DFT results

formula & symmetry & method & remark & result \\
\hline
yttrium cobalt boride YCo4B & #191 & optB88-vdW & doubtful: it includes the strain energy of another functional's geometry & formation energy -0.33 eV per atom \\
nickeline (NiAs) & - & MACE-MPA-0 (machine-learned potential) & without LO-TO splitting & highest zone-center phonon frequency 276 cm⁻¹ \\